compound; symmetry; method; result
triclinic BiNbSbSe6; P1, #1; r2SCAN+rVV10; "crystal density 6.38 g/cm3; formation energy ΔEcp relative to the most competing phases 50 meV atom⁻¹; cohesion energy 3.66 eV atom⁻¹; total DOS at the Fermi energy 0.18 per eV per atom"
cubic OsPa; Pm-3m, #221; r2SCAN meta-GGA; mean atomic volume 20 Å³ per atom